{"compound": "ZrAuGa", "space_group": "Pnma, no. 62", "method": "SOGGA", "DOS near E_F (about ±0.4 eV) [states/eV per atom]": 0.412}
{"compound": "NaBiHf2O6", "space_group": "C2/m, no. 12", "system": "vanadium substitutional on Hf, 1 in 6", "method": "r²SCAN", "net magnetic moment of the simulation cell (spin only) [Bohr magnetons]": 1}
{"compound": "Cd3Zn4S3Te4", "space_group": "R3m, no. 160", "system": "Se substitutional on S (Se_S) (site 2 of 3), 1 in 9", "method": "HSE", "theoretical width of the largest electronic gap close to E_F [eV]": 0.782, "theoretical HOMO-LUMO gap [eV]": 0.782}
{"compound": "Mg3HfZr2Ni3", "space_group": "Amm2, no. 38", "method": "SevenNet-0 (machine-learned potential)", "remark": "doubtful: it relaxed to a cell whose proportions differ from the given one's by over 8%", "average volume per atom [Å3/atom]": 17.4}
{"compound": "HfTiGe2O8", "space_group": "Pmmm, no. 47", "system": "S substitutional on O (S_O) (next to 1 Ge and 2 Ti), 12.5% S", "method": "HSE", "theoretical width of the largest electronic gap close to E_F [eV]": 0.706, "theoretical HOMO-LUMO gap [eV]": 0.706}
{"compound": "Ir12Sn3Ge", "space_group": "P-42m", "method": "PET-OMat-S (machine-learned potential)", "remark": "doubtful: the cell and its end members may not have kept one structure", "ΔE_mix vs. I4/mcm Ir3Ge and I4/mcm Ir3Sn [meV/atom]": 30.86}
{"compound": "Cd2HgTe3(1 0 0)", "space_group": "Pmn21, no. 31", "system": "9.2 Å film", "method": "LDA", "EA [eV]": 4.37}
{"compound": "Cs2PdTe2", "space_group": "Immm", "method": "HSE", "average volume per atom [Å3/atom]": 39.1}
{"compound": "SrMgPt2Zn", "space_group": "I-4m2, no. 119", "system": "Ca substitutional on Sr (Ca_Sr), 1 in 5", "method": "MS-B86bl", "remark": "doubtful: it includes the strain energy of another functional's geometry", "substitution energy [eV]": -0.06}
{"compound": "TaNbW6", "space_group": "P4/mmm, no. 123", "method": "PBEsol+DMFT", "long-time d-shell moment in the paramagnet (maximum over sites) [Bohr magnetons]": 0.000, "largest instantaneous d-electron local moment [Bohr magnetons]": 1.692}
{"compound": "Y6RhIn2", "space_group": "P-62m, no. 189", "method": "r2SCAN+rVV10", "DOS near E_F (about ±0.4 eV) [states/eV per atom]": 1.235}
{"compound": "Rb2Sn2O3", "space_group": "R-3m", "system": "neutral Sn vacancy, 28-atom cell", "method": "r²SCAN", "mean outward NN displacement Δr around the defect [Å]": 0.256, "largest atomic shift in the host crystal [Å]": 0.388}